| Formula | Symmetry | Theory | Remark | Enthalpy of formation [eV/atom] | expt. |
|---|---|---|---|---|---|
| Hf$_{4}$C$_{3}$N | Pm$\bar{3}$m, no. 221 | r2SCAN | doubtful: it includes the strain energy of another functional's geometry | -1.44 | - |
| corundum-type In2O3 | R-3c | PBEsol+D3(BJ) | doubtful: it includes the strain energy of another functional's geometry | -1.72 | formation enthalpy = -925.92 kJ/mol (α, 298 K) |